Simulation summary

Compound & Space group & Case & Theory & Remark & Result \\
\hline
CaHfSe3 & P-1, No. 2 & - & r2SCAN+rVV10+SOC & doubtful: it includes the strain energy of another functional's geometry & energy of formation -1.69 eV per atom \\
Ba2MgAl2As4 & C2/m, No. 12 & - & r2SCAN+D3(BJ)-ATM & - & energy of formation -1.01 eV per atom \\
Sn3Ge2Si & P3m1, No. 156 & - & DFT-HSE06 & doubtful & computed band gap 0.26 eV \\
Sr4GeS5 & I4/mmm & - & DFT-PBEsol & - & energy of formation -1.78 eV per atom \\
GeTe & P3m1, No. 156 & - & DFT (LDA) & - & lowest optical phonon at the zone centre (negative if imaginary) 159.6 cm⁻¹ \\
MgCd2SSe2 & P3m1, No. 156 & - & DFT-HSE06 & - & computed band gap 1.10 eV \\
ScRhAgAu & Pmmm, No. 47 & - & DFT-r2SCAN & - & volume 16.5 Å³ per atom \\
Al2Ga2P2AsSb & Pmm2, No. 25 & - & DFT-HSE06 & - & energy of formation -0.47 eV per atom \\
SrPb2Bi & P4/mmm, No. 123 & biaxially strained by +1.6% in the (110) plane & DFT-PBEsol & - & strain normal to the (110) plane -0.934 % \\
In2TeSe & Ima2, No. 46 & - & N12 & - & volume 29.5 Å³ per atom \\
V3TaRu2 & P4/mmm, No. 123 & - & r2SCAN+SOC & - & density of states within about 0.2 eV of the Fermi level 1.099 states/eV per atom \\
AlB2N3 & P63mc & - & DFT (LDA) & - & volume 7.2 Å³ per atom \\
CrTiSi3C5 & P3m1, No. 156 & biaxially strained by -1% in the (0001) plane & DFT-PBEsol & without LO-TO splitting & top optical phonon 827 cm⁻¹ \\
In2SnGeSe4 & P2/m, No. 10 & - & DFT-r2SCAN & without LO-TO splitting & top optical phonon 150 cm⁻¹ \\
CdAs2 & I4122 & -1.6% uniaxial strain along [110] & DFT-r2SCAN & - & mean transverse strain 0.296 % \\
Hf3ZrBi2P2 & P3m1, No. 156 & - & DFT-PBEsol & - & elastic constant C33 196.9 GPa; elastic constant C44 110.7 GPa; Poisson's ratio (Hill average) 0.261; longitudinal speed of sound in a polycrystal 4.395 km/s; transverse speed of sound in a polycrystal 2.501 km/s; elastic Debye temperature 300.5 K \\